How well do first-principles methods describe FeNiPt2 (P4/mmm)?

Density: calculated: DFT (r2SCAN) 15.49 g/cm³; DFT-PBE 15.24 g/cm³; DFT-PBEsol 15.9 g/cm³; r2SCAN+rVV10 15.66 g/cm³ | measured: 15.39 g/cm³ (ferronickelplatinum)
Lattice constant a: calculated: DFT-PBE 3.864 Å; DFT-PBEsol 3.81 Å; DFT (r2SCAN) 3.857 Å | measured: 3.871 Å (ferronickelplatinum)
Lattice constant c: calculated: DFT-PBE 3.684 Å; DFT-PBEsol 3.632 Å; DFT (r2SCAN) 3.638 Å | measured: 3.635 Å (ferronickelplatinum)